DFT results

Within r²SCAN, Sr2Cu4AlSi (P-3m1) is found to have a Cu–Si nearest-neighbor distance of 2.44 Å, a Cu–Al nearest-neighbor distance of 2.45 Å and a Sr–Cu nearest-neighbor distance of 3.00 Å.
Within r2SCAN+rVV10, barium gold sulfide (BaAuS6) (#2) is found to have a closest S–S contact distance of 2.00 Å, an Au–S nearest-neighbor distance of 2.38 Å and a Ba–S nearest-neighbor distance of 3.16 Å.
Within r²SCAN, intermetallic Ta3Mo (#65) is found to have a Ta–Mo nearest-neighbor distance of 2.80 Å and a closest Ta–Ta contact distance of 2.85 Å.
C22H36F8I2N2O2 (#2) was studied in r2SCAN+rVV10, where its C–H nearest-neighbor distance equals 1.09 Å, its O–N nearest-neighbor distance equals 1.28 Å, its C–F nearest-neighbor distance equals 1.35 Å, its C–N nearest-neighbor distance equals 1.50 Å and its C–I nearest-neighbor distance equals 2.18 Å.
intermetallic CuAgAuIn (#216) was studied in r²SCAN, where its Ag–Au nearest-neighbor distance equals 2.81 Å, its Cu–Ag nearest-neighbor distance equals 2.81 Å and its Cu–In nearest-neighbor distance equals 2.81 Å.
palladium gallium antimonide (Pd8GaSb2) (#71) was studied in r²SCAN, where its Pd–Ga nearest-neighbor distance equals 2.58 Å and its Pd–Sb nearest-neighbor distance equals 2.63 Å.
Sc3NS2 (#71) was studied in r²SCAN, where its Sc–N nearest-neighbor distance equals 2.25 Å and its Sc–S nearest-neighbor distance equals 2.54 Å.
intermetallic CaMg2Pd4Sn (#166) was studied in r²SCAN, where its Pd–Sn nearest-neighbor distance equals 2.68 Å, its Mg–Pd nearest-neighbor distance equals 2.72 Å and its Ca–Pd nearest-neighbor distance equals 2.90 Å.
intermetallic Pt7Ag4 (#12) was studied in r²SCAN, where its closest Ag–Ag contact distance equals 2.73 Å and its closest Pt–Pt contact distance equals 2.74 Å.
Within r²SCAN, lanthanum copper tin sulfide (LaCuSnS3) (#62) is found to have a Cu–S nearest-neighbor distance of 2.28 Å, a Sn–S nearest-neighbor distance of 2.71 Å and a La–S nearest-neighbor distance of 2.83 Å.
Within r²SCAN, intermetallic Ba2Sr3Ca2 (#12) is found to have a Sr–Ca nearest-neighbor distance of 4.01 Å and a Ba–Ca nearest-neighbor distance of 4.14 Å.
yttrium zinc silicide (Y2Zn2Si3) (#63) was studied in r²SCAN, where its closest Si–Si contact distance equals 2.35 Å, its Zn–Si nearest-neighbor distance equals 2.40 Å and its Y–Si nearest-neighbor distance equals 2.98 Å.